the gas-phase reaction WF5(OtBu) → WF5 + OtBu was studied in ωB97M-V//PBE0-D3(BJ) (remark: not checked against measurements; unsure, as CCSD(T) disagrees), where its bond dissociation enthalpy, ΔH_298 equals 379.0 kJ/mol, its Gibbs free energy of reaction at 298 K and 1 bar equals 321 kJ/mol, its Gibbs free energy of reaction at 500 K and 1 bar equals 280 kJ/mol and its Gibbs free energy of reaction at 700 K and 1 bar equals 239 kJ/mol.
Within ωB97M-V//PBE0-D3(BJ), the gas-phase reaction Sr(iPr-fmd)2 → Sr(iPr-fmd) + iPr-fmd (iPr-fmd: N,N'-diisopropylformamidinato) (remark: not checked against measurements) is found to have a bond dissociation enthalpy, ΔH_298 of 426.4 kJ/mol, a Gibbs free energy of reaction at 298 K and 1 bar of 366 kJ/mol, a Gibbs free energy of reaction at 500 K and 1 bar of 321 kJ/mol and a Gibbs free energy of reaction at 700 K and 1 bar of 277 kJ/mol.
Within CCSD(T)//PBE0-D3(BJ), the gas-phase reaction ReCp(CO)2(NCMe) → ReCp(CO)(NCMe) + CO (NCMe: acetonitrile) (remark: not checked against measurements; a ground state's spin is unsure) is found to have a bond dissociation enthalpy, ΔH_298 of 267.4 kJ/mol.
Within PBE0-D3(BJ), the gas-phase reaction PMe → P + Me is found to have a bond dissociation enthalpy, ΔH_298 of 278.8 kJ/mol and a molar reaction entropy Δ_rS_m at 298 K and 1 bar of 114 J/(mol K).
the gas-phase reaction GaMe2(O2CH) → GaMe2 + O2CH was studied in ωB97M-V//PBE0-D3(BJ) (remark: not checked against measurements), where its bond dissociation enthalpy, ΔH_298 equals 495.6 kJ/mol, its Gibbs free energy of reaction at 298 K and 1 bar equals 440 kJ/mol, its Gibbs free energy of reaction at 500 K and 1 bar equals 401 kJ/mol and its Gibbs free energy of reaction at 700 K and 1 bar equals 363 kJ/mol.
the gas-phase reaction SnMe3F → SnMe2F + Me was studied in CCSD(T)//PBE0-D3(BJ), where its bond dissociation enthalpy, ΔH_298 equals 295.0 kJ/mol.
Within ωB97M(2)//PBE0-D3(BJ), the gas-phase reaction MoO(NH2)4 → MoO(NH2)3 + NH2 (remark: not checked against measurements) is found to have a bond dissociation enthalpy, ΔH_298 of 223.9 kJ/mol.
the gas-phase reaction NbF4I → NbF4 + I was studied in PBE0-D3(BJ) (remark: not checked against measurements), where its bond dissociation enthalpy, ΔH_298 equals 205.3 kJ/mol and its molar reaction entropy Δ_rS_m at 298 K and 1 bar equals 133 J/(mol K).